First-principles data

r2SCAN's bands fitted to HSE06's (with spin-orbit coupling) predicts that GaMg₂AgS₄ (space group Pmn2₁) (temperature: 600, bands: hse06, carriers: holes, doping: 19) has a band gap used in the calculation (HSE06 with spin-orbit coupling) of 3.45 eV.
r2SCAN's bands fitted to HSE06's (with spin-orbit coupling) predicts that MgGeAs2 (space group I-42d) has a band gap used in the calculation (HSE06 with spin-orbit coupling) of 1.75 eV.